Calculated properties

compound	case	method	remark	result
α-cristobalite SiO2(101) with 4.9 OCH3 per nm²	reaction MoCl5 → MoCl4* + Cl* (opening one of the surface's Si-O bonds), 1.63 nm² cell	HSE06-D3(BJ)//r2SCAN+rVV10	r2SCAN+rVV10 missed its lab check on barriers; a lower path may exist	activation energy E_a referenced to the adsorbed state 3.07 eV; TS energy relative to separated reactants 2.25 eV
a-HfO2 slab with 6.7 surface OH per nm²	reaction O-[C3H9Si]* + HfCp(OMe)3 → O-Hf(C5H5)(OMe)2* + [C3H9Si]OMe (HfCp(OMe)3 = (cyclopentadienyl)trimethoxohafnium) at a full inhibitor layer of (dimethylamino)trimethylsilane (bound by SiMe3(NMe2) + H* → SiC3H9* + C2H7N; 2.5 per nm²), less one molecule per cell,, surface cell area 1.19 nm², p = 10 Pa	transition-state theory on ωB97M-V//r2SCAN+rVV10	not checked against measurements; from a constrained structure, not a true saddle; one patch of a glass that a learned potential made; with estimated vibrations	log10 of the site-normalized net reaction rate in s⁻¹ at 150 °C, with competing channels neglected -1.5; log10 of the site-normalized net reaction rate in s⁻¹ at 250 °C, with competing channels neglected -1.2; log10 of the site-normalized net reaction rate in s⁻¹ at 350 °C, with competing channels neglected -2.0
bare Cu(100)	reaction Ru(EtCp)2 → C14H17Ru* + H* (by C-H scission; Ru(EtCp)2 = bis(ethylcyclopentadienyl)ruthenium) at a full inhibitor layer of butanethiol (bound by BuSH → C4H9S* + ½ H2; 5.9 per nm²), less one molecule per cell,, 1.01 nm² cell, gas at 10 Pa	transition-state theory on r2SCAN+rVV10	not checked against measurements; a higher saddle may lie on the way; a surface atom is drawn up, over an unknown barrier; the reference layer relaxed to a lower form; with estimated vibrations	log10(k_−1/s⁻¹) for the reverse step at 250 °C 4.4
bare TiN(100)	reaction [C7H8N]* + MoCl5 → Cl* + [C7H8N]MoCl4* at a full inhibitor layer of p-toluidine (bound by toluidine → C7H8N* + ½ H2; 5.6 per nm²), less one molecule per cell,, 1.78 nm² cell	rev-vdW-DF2//r2SCAN+rVV10	not checked against measurements; in the adsorbed product the ligand only bridges to the surface	reaction energy to the adsorbed products, relative to the separated reactants -0.41 eV
clean Ru(0001) surface	reaction HfCp(NMe2)3 → Hf(C5H5)(NMe2)2* + NMe2* (HfCp(NMe2)3 = (cyclopentadienyl)tris(dimethylamido)hafnium) at a full inhibitor layer of (dimethylamino)dimethyl(octyl)silane (bound by SiMe2(nOct)(NMe2) → SiC12H28N* + ½ H2; 1.9 per nm²), less one molecule per cell,, surface cell area 1.57 nm²	r2SCAN+rVV10	the inhibitors move aside, over an unknown barrier; the reference layer relaxed to a lower form	transition-state Hf–N distance (reacting atoms) 3.03 Å; transition-state N–Ru distance (reacting atoms) 2.12 Å
clean W(110) surface	reaction HfI4 → HfI4* (between the inhibitors) at a full inhibitor layer of (dimethylamino)trimethylsilane (bound by SiMe3(NMe2) → SiC5H14N* + ½ H2; 2.0 per nm²), surface cell area 1.48 nm², p = 10 Pa	transition-state theory on rev-vdW-DF2//r2SCAN+rVV10	not checked against measurements; from a constrained structure, not a true saddle; the inhibitors move aside, over an unknown barrier; the top may be a constrained point on the way into the layer; with estimated vibrations	Arrhenius parameter E_a for the rate constant from the adsorbed state at 250 °C 0.16 eV; log10 of the rate constant from the adsorbed state in s⁻¹ at 250 °C 10.9